Task: estimate the ωB97M-V//ωB97X-D3(BJ) result for gaseous Ir(thd) (name: (2,2,6,6-tetramethyl-3,5-heptanedionato)iridium) (remark: a ground state's spin is unsure).
Answer: negative-ion energy change on relaxing from the neutral's geometry -0.24 eV

Q: What does ωB97M-V//ωB97X-D3(BJ) give for gaseous ZrCp (name: (cyclopentadienyl)zirconium) (remark: a ground state's spin is unsure; spin-contaminated)?
A: The negative-ion energy change on relaxing from the neutral's geometry is -0.03 eV.

Q: What does ωB97M-V//ωB97X-D3(BJ) give for gaseous FeCp(OH) (name: (cyclopentadienyl)(hydroxo)iron)?
A: The negative-ion energy change on relaxing from the neutral's geometry is -0.09 eV.

Task: estimate the ωB97M-V//ωB97X-D3(BJ) result for gaseous GeCl2(NMe2) (name: dichloro(dimethylamido)germanium).
Answer: negative-ion energy change on relaxing from the neutral's geometry -0.92 eV

Q: What does ωB97M-V//ωB97X-D3(BJ) give for gaseous MoO(acac) (name: (acetylacetonato)oxomolybdenum) (remark: a ground state's spin is unsure; spin-contaminated)?
A: The negative-ion energy change on relaxing from the neutral's geometry is -0.11 eV.

Task: estimate the ωB97M-V//ωB97X-D3(BJ) result for gaseous InCl2(NEtMe) (name: dichloro(ethylmethylamido)indium).
Answer: negative-ion energy change on relaxing from the neutral's geometry -1.45 eV

Task: estimate the ωB97M-V//ωB97X-D3(BJ) result for gaseous ZrMeCl (name: chloro(methyl)zirconium) (remark: a ground state's spin is unsure).
Answer: negative-ion energy change on relaxing from the neutral's geometry -0.11 eV

Task: estimate the ωB97M-V//ωB97X-D3(BJ) result for gaseous MnMe2 (name: dimethylmanganese).
Answer: negative-ion energy change on relaxing from the neutral's geometry 0.00 eV

Task: estimate the ωB97M-V//ωB97X-D3(BJ) result for gaseous Al(SH) (name: (sulfanyl)aluminium) (remark: more diffuse functions might bind the anion more).
Answer: negative-ion energy change on relaxing from the neutral's geometry -0.08 eV

Q: What does ωB97M-V//ωB97X-D3(BJ) give for gaseous IrOF3 (name: trifluorooxoiridium) (remark: a ground state's spin is unsure)?
A: The negative-ion energy change on relaxing from the neutral's geometry is -0.78 eV.

Task: estimate the ωB97M-V//ωB97X-D3(BJ) result for gaseous TiF4(CO) (name: carbonyltetrafluorotitanium).
Answer: negative-ion energy change on relaxing from the neutral's geometry -0.94 eV

Task: estimate the ωB97M-V//ωB97X-D3(BJ) result for gaseous Mo(PH3) (name: (phosphine)molybdenum) (remark: a species has a lower, rearranged form; the ion is at best metastable).
Answer: negative-ion energy change on relaxing from the neutral's geometry 0.01 eV

Task: estimate the ωB97M-V//ωB97X-D3(BJ) result for gaseous WCl5(OH2) (name: aquapentachlorotungsten).
Answer: negative-ion energy change on relaxing from the neutral's geometry -0.33 eV

Q: What does ωB97M-V//ωB97X-D3(BJ) give for gaseous Fe(C4H6) (name: (butadiene)iron) (remark: a ground state's spin is unsure; spin-contaminated)?
A: The negative-ion energy change on relaxing from the neutral's geometry is -0.05 eV.

Q: What does ωB97M-V//ωB97X-D3(BJ) give for gaseous MoCl4(OEt) (name: tetrachloro(ethoxo)molybdenum)?
A: The negative-ion energy change on relaxing from the neutral's geometry is -0.54 eV.

Q: What does ωB97M-V//ωB97X-D3(BJ) give for gaseous Ru(O2CH) (name: (formato)ruthenium) (remark: not a one-electron transition, so may not be a spectrum's first strong band)?
A: The negative-ion energy change on relaxing from the neutral's geometry is -0.11 eV.

Q: What does ωB97M-V//ωB97X-D3(BJ) give for gaseous V(NMe2)2 (name: bis(dimethylamido)vanadium) (remark: a ground state's spin is unsure; spin-contaminated)?
A: The negative-ion energy change on relaxing from the neutral's geometry is -0.11 eV.

Q: What does ωB97M-V//ωB97X-D3(BJ) give for gaseous CF3O (name: trifluoromethoxy radical)?
A: The negative-ion energy change on relaxing from the neutral's geometry is -0.94 eV.

Task: estimate the ωB97M-V//ωB97X-D3(BJ) result for gaseous PtOBr2 (name: dibromooxoplatinum) (remark: a ground state's spin is unsure).
Answer: negative-ion energy change on relaxing from the neutral's geometry -0.18 eV

Task: estimate the ωB97M-V//ωB97X-D3(BJ) result for gaseous ReCl3 (name: rhenium trichloride) (remark: a ground state's spin is unsure; the ion may have a lower form).
Answer: negative-ion energy change on relaxing from the neutral's geometry -0.16 eV

Task: estimate the ωB97M-V//ωB97X-D3(BJ) result for gaseous BH (name: boron monohydride) (remark: more diffuse functions might bind the anion more).
Answer: negative-ion energy change on relaxing from the neutral's geometry 0.00 eV

Q: What does ωB97M-V//ωB97X-D3(BJ) give for gaseous IrFCl2 (name: dichlorofluoroiridium)?
A: The negative-ion energy change on relaxing from the neutral's geometry is -0.33 eV.

Q: What does ωB97M-V//ωB97X-D3(BJ) give for gaseous YCl3(AsH3) (name: (arsine)trichloroyttrium)?
A: The negative-ion energy change on relaxing from the neutral's geometry is -0.63 eV.

Task: estimate the ωB97M-V//ωB97X-D3(BJ) result for gaseous MoHF4 (name: tetrafluorohydridomolybdenum).
Answer: negative-ion energy change on relaxing from the neutral's geometry -1.03 eV

Q: What does ωB97M-V//ωB97X-D3(BJ) give for gaseous SnCl2(NEtMe) (name: dichloro(ethylmethylamido)tin)?
A: The negative-ion energy change on relaxing from the neutral's geometry is -0.58 eV.

Task: estimate the ωB97M-V//ωB97X-D3(BJ) result for gaseous WOI (name: iodooxotungsten) (remark: a ground state's spin is unsure).
Answer: negative-ion energy change on relaxing from the neutral's geometry -0.12 eV

Q: What does ωB97M-V//ωB97X-D3(BJ) give for gaseous W(CO)2(NO) (name: dicarbonyl(nitrosyl)tungsten) (remark: a ground state's spin is unsure; spin-contaminated)?
A: The negative-ion energy change on relaxing from the neutral's geometry is -0.10 eV.

Task: estimate the ωB97M-V//ωB97X-D3(BJ) result for gaseous MoOBr (name: bromooxomolybdenum) (remark: a ground state's spin is unsure).
Answer: negative-ion energy change on relaxing from the neutral's geometry -0.04 eV

Task: estimate the ωB97M-V//ωB97X-D3(BJ) result for gaseous Cr(OH)2 (name: dihydroxochromium) (remark: spin-contaminated).
Answer: negative-ion energy change on relaxing from the neutral's geometry -0.28 eV

Q: What does ωB97M-V//ωB97X-D3(BJ) give for gaseous Ir(O2CH)2 (name: bis(formato)iridium) (remark: a ground state's spin is unsure)?
A: The negative-ion energy change on relaxing from the neutral's geometry is -0.12 eV.

Task: estimate the ωB97M-V//ωB97X-D3(BJ) result for gaseous Co(SiH3) (name: (silyl)cobalt) (remark: a ground state's spin is unsure).
Answer: negative-ion energy change on relaxing from the neutral's geometry -0.05 eV

Task: estimate the ωB97M-V//ωB97X-D3(BJ) result for gaseous Ir(NMe2) (name: (dimethylamido)iridium).
Answer: negative-ion energy change on relaxing from the neutral's geometry -0.04 eV